First-principles data

TiN (Fm-3m), He bound to the N vacancy by PBEsol on rescaled r2SCAN geometries (remark: not checked against measurements) -> log10 of the vacancies per host atom needed to trap half of the He (100 °C) -24.9, log10 of the vacancies per host atom needed to trap half of the He (400 °C) -14.4, log10 of the vacancies per host atom needed to trap half of the He (800 °C) -9.6